## lone Cu adatom at a step of Ta(110) whose edge runs along a close-packed row
transition-state theory on RPBE with PBEsol's prefactor results
remark: the same calculation in r2SCAN+rVV10 missed its lab check on barriers; the prefactor is assumed, and may be tenfold off
single-path rate of adatom descent at the step via atomic exchange at 100 °C: 0.020 s⁻¹

## isolated Sb adatom at the A-type step (square microfacet) of Zn(0001)
transition-state theory on RPBE with r²SCAN+rVV10's prefactor results
remark: the same calculation in r2SCAN+rVV10 missed its lab check on barriers; only a scale, as the barrier is under 3 kT
single-path rate of adatom descent at the step via atomic exchange at 100 °C: 1.6e+11 s⁻¹
single-path rate of adatom descent at the step via atomic exchange at 250 °C: 3.4e+11 s⁻¹
single-path rate of adatom descent at the step via atomic exchange at 400 °C: 5.2e+11 s⁻¹

## individual Pd adatom at the Pt(111) B-step with triangular microfacets
transition-state theory on PBEsol results
remark: the same calculation in r2SCAN+rVV10 missed its lab check on barriers; the prefactor is assumed, and may be tenfold off
single-path rate of adatom descent at the step via atomic exchange at 25 °C: 0.0026 s⁻¹
single-path rate of adatom descent at the step via atomic exchange at 100 °C: 2.5 s⁻¹
single-path rate of adatom descent at the step via atomic exchange at 250 °C: 6600 s⁻¹
single-path rate of adatom descent at the step via atomic exchange at 400 °C: 520000 s⁻¹

## a single Ti adatom at an A step (with a square microfacet) of Ir(111)
transition-state theory on RPBE with r²SCAN+rVV10's prefactor results
remark: the same calculation in r2SCAN+rVV10 missed its lab check on barriers; the prefactor is assumed, and may be tenfold off
single-path rate of adatom descent at the step via atomic exchange at 25 °C: 0.50 s⁻¹
single-path rate of adatom descent at the step via atomic exchange at 100 °C: 190 s⁻¹
single-path rate of adatom descent at the step via atomic exchange at 250 °C: 170000 s⁻¹
single-path rate of adatom descent at the step via atomic exchange at 400 °C: 7.4e+06 s⁻¹

## lone Sn adatom at a step of Au(100) whose edge runs along a close-packed row
transition-state theory on r²SCAN+rVV10 results
remark: this method missed its lab check on barriers; the prefactor is assumed, and may be tenfold off
single-path rate of adatom descent at the step via atomic exchange at 25 °C: 26 s⁻¹
single-path rate of adatom descent at the step via atomic exchange at 100 °C: 4100 s⁻¹
single-path rate of adatom descent at the step via atomic exchange at 250 °C: 1.3e+06 s⁻¹
single-path rate of adatom descent at the step via atomic exchange at 400 °C: 3.1e+07 s⁻¹

## single Al adatom at an Co-substituted B-type step of Al(111), with every second edge atom replaced by Co
transition-state theory on r²SCAN+rVV10 with PBEsol's prefactor results
remark: this method missed its lab check on barriers; the adatom is metastable, as it's lower once it enters or rearranges the surface; the slab's magnetism may be an artefact; the clean slab's structure differs between functionals; the added element's arrangement is assumed; the prefactor is assumed, and may be tenfold off
single-path rate of adatom descent at the step via atomic exchange at 25 °C: 3.6e+10 s⁻¹
single-path rate of adatom descent at the step via atomic exchange at 100 °C: 9.8e+10 s⁻¹

## lone Mo adatom at a step of V(110) whose edge runs along a close-packed row
transition-state theory on r²SCAN+rVV10 with PBEsol's prefactor results
remark: this method missed its lab check on barriers; the adatom is metastable, as it's lower once it enters or rearranges the surface; the prefactor is assumed, and may be tenfold off
single-path rate of adatom descent at the step via atomic exchange at 25 °C: 4.6e+09 s⁻¹
single-path rate of adatom descent at the step via atomic exchange at 100 °C: 1.5e+10 s⁻¹
single-path rate of adatom descent at the step via atomic exchange at 250 °C: 6.2e+10 s⁻¹

## lone Sn adatom at a step of Rh(100) whose edge runs along a close-packed row
transition-state theory on r²SCAN+rVV10 with PBEsol's prefactor results
remark: this method missed its lab check on barriers; the program warned about an electronic state; the slab's magnetism may be an artefact; the prefactor is assumed, and may be tenfold off
single-path rate of adatom descent at the step via atomic exchange at 25 °C: 2e-10 s⁻¹
single-path rate of adatom descent at the step via atomic exchange at 100 °C: 5.7e-06 s⁻¹
single-path rate of adatom descent at the step via atomic exchange at 250 °C: 0.67 s⁻¹
single-path rate of adatom descent at the step via atomic exchange at 400 °C: 430 s⁻¹

## isolated Zn adatom at the A-type step (square microfacet) of Pd(111)
transition-state theory on RPBE with PBEsol's prefactor results
remark: the same calculation in r2SCAN+rVV10 missed its lab check on barriers; the slab's magnetism may be an artefact; the prefactor is assumed, and may be tenfold off
single-path rate of adatom descent at the step via atomic exchange at 25 °C: 2.1e+06 s⁻¹
single-path rate of adatom descent at the step via atomic exchange at 100 °C: 3.4e+07 s⁻¹
single-path rate of adatom descent at the step via atomic exchange at 250 °C: 8.1e+08 s⁻¹
single-path rate of adatom descent at the step via atomic exchange at 400 °C: 4.7e+09 s⁻¹

## lone Ni adatom at a step of Ag(100) whose edge runs along a close-packed row
transition-state theory on RPBE with r²SCAN+rVV10's prefactor results
remark: the same calculation in r2SCAN+rVV10 missed its lab check on barriers; the adatom is metastable, as it's lower once it enters or rearranges the surface; functionals disagree on its spin; the prefactor is assumed, and may be tenfold off
single-path rate of adatom descent at the step via atomic exchange at 25 °C: 1.3e+09 s⁻¹
single-path rate of adatom descent at the step via atomic exchange at 100 °C: 6.4e+09 s⁻¹
single-path rate of adatom descent at the step via atomic exchange at 250 °C: 4.1e+10 s⁻¹
single-path rate of adatom descent at the step via atomic exchange at 400 °C: 1.1e+11 s⁻¹

## a single Ni adatom at a close-packed step of Cu(100)
transition-state theory on r²SCAN+rVV10 results
remark: this method missed its lab check on barriers; the prefactor is assumed, and may be tenfold off
single-path rate of adatom descent at the step via atomic exchange at 25 °C: 2200 s⁻¹
single-path rate of adatom descent at the step via atomic exchange at 100 °C: 160000 s⁻¹
single-path rate of adatom descent at the step via atomic exchange at 250 °C: 2.2e+07 s⁻¹
single-path rate of adatom descent at the step via atomic exchange at 400 °C: 3.3e+08 s⁻¹

## a single Sb adatom at a B step (with a triangular microfacet) of Hf(0001)
transition-state theory on PBEsol results
remark: the same calculation in r2SCAN+rVV10 missed its lab check on barriers; the prefactor is assumed, and may be tenfold off; only a scale, as the barrier is under 3 kT
single-path rate of adatom descent at the step via atomic exchange at 100 °C: 1.1e+11 s⁻¹
single-path rate of adatom descent at the step via atomic exchange at 250 °C: 2.4e+11 s⁻¹
single-path rate of adatom descent at the step via atomic exchange at 400 °C: 3.7e+11 s⁻¹

## individual Au adatom at the Co(0001) B-step with triangular microfacets
transition-state theory on r²SCAN+rVV10 with RPBE's prefactor results
remark: this method missed its lab check on barriers; the prefactor is assumed, and may be tenfold off; only a scale, as the barrier is under 3 kT
single-path rate of adatom descent at the step via atomic exchange at 25 °C: 1.6e+11 s⁻¹
single-path rate of adatom descent at the step via atomic exchange at 100 °C: 2.3e+11 s⁻¹
single-path rate of adatom descent at the step via atomic exchange at 250 °C: 3.4e+11 s⁻¹
single-path rate of adatom descent at the step via atomic exchange at 400 °C: 4.3e+11 s⁻¹